Relaxed structures from a DFT study of the reaction SiH3N(CH3)2* → SiH2N(CH3)2* + H* on Si-terminated Mo3Si(110) precovered with 16.3 O per nm²

They can include metastable forms and reference structures, such as a clean host or a free molecule. Learned potentials proposed many of the starting structures, and made any amorphous part.

A slab (Mo48O22Si24), relaxed in rev-vdW-DF2 with the first 32 atoms held:
94
Lattice="11.9807 0 0 -3.9936 11.2955 0 0 0 25" pbc="T T F"
Si 5.99 0 6
Si 9.984 1.412 6
Si 1.997 2.824 6
Si 5.99 4.236 6
Si -1.997 5.648 6
Si 1.997 7.06 6
Si 5.99 8.472 6
Si -1.997 9.884 6
Mo 0.499 0.706 6.865
Mo 3.494 0.706 6.865
Mo -0.499 3.53 6.865
Mo 8.486 3.53 6.865
Mo 4.493 6.354 6.865
Mo 7.488 6.354 6.865
Mo 0.499 9.178 6.865
Mo 3.494 9.178 6.865
Mo 7.987 0.706 7.729
Mo 5.99 2.118 7.729
Mo 3.994 3.53 7.729
Mo 1.997 4.942 7.729
Mo 0 6.354 7.729
Mo -1.997 7.766 7.729
Mo 7.987 9.178 7.729
Mo 5.99 10.589 7.729
Mo 1.498 2.118 8.594
Mo 10.483 2.118 8.594
Mo 6.489 4.942 8.594
Mo 9.485 4.942 8.594
Mo 2.496 7.766 8.594
Mo 5.491 7.766 8.594
Mo -1.498 10.589 8.594
Mo 1.498 10.589 8.594
Si -0.039 4.304 9.426
Si 3.982 5.593 9.408
Si 7.997 7.025 9.388
Si 7.991 11.246 9.393
Si 4.02 1.371 9.465
Si 8.044 2.823 9.496
Si -0.041 8.504 9.488
Si 4.04 9.924 9.459
Mo 5.479 3.472 10.332
Mo 2.515 3.568 10.307
Mo 1.477 6.327 10.315
Mo -2.567 9.094 10.32
Mo 6.557 0.743 10.435
Mo -1.453 6.416 10.433
Mo 6.495 9.246 10.43
Mo 9.459 0.628 10.482
Mo -0.004 2.173 10.928
Mo 5.96 6.34 10.988
Mo 3.958 7.696 10.993
Mo 2.031 9.21 11.019
Mo 1.989 0.722 11.219
Mo 7.922 4.982 11.252
Mo 0.001 10.611 11.337
Mo 10.055 3.625 11.365
Mo 4.333 2.126 12.039
Mo 0.618 4.835 12.007
Mo 8.178 7.636 11.95
O 10.862 0.814 12.079
Mo 3.442 4.814 12.084
Mo 7.569 2.253 12.169
Mo 4.345 10.155 12.234
Mo -0.269 7.847 12.289
Mo 6.973 10.099 12.765
O -3.099 11.02 12.78
Si -2.376 9.535 12.862
O 7.117 4.056 12.965
Si 2.365 7.322 13.026
O 1.5 8.762 12.976
O 4.757 0.306 13.099
O 2.552 1.59 13.073
Si -1.847 6.023 13.095
O 8.508 5.972 13.133
O 9.417 2.549 13.171
Si 1.243 2.595 13.201
O -1.139 4.557 13.178
O -0.789 9.684 13.173
Si 6.382 0.288 13.288
O 0.97 6.451 13.329
Si 5.007 7.329 13.393
O 4.57 3.704 13.518
O 1.898 4.082 13.517
Si 10.561 1.475 13.647
O 5.547 8.896 13.622
O 8.328 8.798 13.709
O 3.281 10.361 13.878
O 6.882 1.699 13.953
O -1.294 7.26 13.976
Si 5.946 4.448 14.058
O 5.865 6.094 14.142
O 0.002 2.119 14.194
O 3.516 7.184 14.194
O 10.184 0.059 14.296
